1. non-crystalline Ga-Zn oxide of metal composition Ga:Zn = 1:5, O atom (bonded to 1 Ga and 3 Zn; 3.28 Å from the defect) at interstitial H (charge -1; as a hydroxyl; nearest metals Zn at 2.4 Å, Zn at 2.5 Å, Zn at 2.6 Å, Zn at 2.6 Å and Zn at 2.8 Å): LAK on r2SCAN geometries (remark: such values missed their lab check; a learned potential made the glass; it may ionize in a larger cell; metals trap two of the electrons, and in HSE06 such forms are almost never as stable as charge +1; includes a lasting rearrangement of the glass) ¹⁷O C_Q -2.65 MHz
2. (101) surface of α-cristobalite SiO2 with a single-silanol density of 4.9 nm⁻², C atom (in C9H17N2O3Ti; bonded to H and 2 C; C-C 1.34 to 1.47 Å) of the adsorbed product of the step O-Ti(C5H5)(NMe2)2* + O3 → O-Ti(NMe2)2(C5H5O3)* (earlier: TiCp(NMe2)3 binds at O-H and loses NMe2 as HNMe2), adsorbed at a surface density of 0.61 × 10¹⁴ per cm²: HSE06 ΔSCF on r2SCAN+rVV10 geometries (remark: its lab check passed, but had no case like this; the product may have lower forms) EB(C 1s) (adsorbate-free surface E_vac = 0, calibrated to one experimental line) 290.53 eV
3. AlAs (aluminum arsenide) [F-43m], Cu_Al substitutional defect at a 30° Shockley partial with Al core, Burgers vector 1/6⟨112⟩, line along ⟨110⟩, glide plane (111), core structure: glide set, with its core atoms paired along the line, one defect per 16.1 Å of line: dielectric-dependent r2SCAN hybrid on r2SCAN geometries (remark: the same calculation in r2SCAN missed its lab check in Si) Eb to the dislocation (Eb > 0 attractive), EF at midgap, q_core = 0, q_bulk = -1 1.52 eV
4. gas-phase dissociation MnCp(CO)2(PH3)⁻ (in loosely held pieces) → Mn(CO)2(PH3) + Cp⁻: ωB97M-V//ωB97X-D3(BJ) (remark: not checked against measurements; the double hybrid and the other functionals disagree) reaction energy for dissociation at 0 K 2.67 eV
5. (01-12) GaF3 at the fivefold site, ligand transfer F* + BCl3 → Cl* + BFCl2, which hands Cl to a top Ga atom (originally bonded to 5 F; already with 2 Cl in place of as many F), A = 2.01 nm² per surface cell: ωB97M-V//r2SCAN+rVV10 (remark: not checked against measurements) reactant adsorption energy before reaction (negative means binding) -1.21 eV
6. Ge_Ga with added H near the a-HfO2/a-InGaZnO4 interface, at a depth of 2.9 Å in amorphous InGaZnO4 from interface 1: TASK (remark: one site in one model; shallow levels aren't counted; includes a wider rearrangement of the stack) stable defect charge at EF − EV = 0, with EV that of a-InGaZnO4 2 e, thermodynamically stable charge state for EF at the a-InGaZnO4 CBM 0.00 e
7. monoclinic HfO2 [P2_1/c], bromine substituting for oxygen, charge 0, spin 1/2, on the O site with 3 Hf at a mean 2.08 Å, about C1 symmetry, nucleus: Hf with 6 O at 2.08 to 2.24 Å and 1 Br at 2.49 Å, with the most spin: HSE06 hybrid DFT (remark: hardly checked against measurements for such a metal; the orbital term is left out, and may be large; the isotropic part lacks core polarization) isotropic hyperfine coupling constant of ¹⁷⁷Hf -25.9 MHz, ¹⁷⁷Hf anisotropic hyperfine parameter b (A∥ = a + 2b) -7.35 MHz
8. solid Zr2(thd)2(OiPr)6, molecular crystal, space group P-1, 1 formula unit per primitive cell, idealized ordered version of a disordered crystal: rev-vdW-DF2 (remark: this method missed its lab check on differences between like compounds; melting and decomposition are ignored; this method overstates metal-organics' vapor pressures, on average over tenfold; a very soft mode may overstate the entropy and pressure; this functional's sublimation energies depend on the pseudopotentials) log10 vapour pressure (Pa) at 175 °C 0.3, log10 vapour pressure (Pa) at 225 °C 2.5, log10 vapour pressure (Pa) at 275 °C 4.3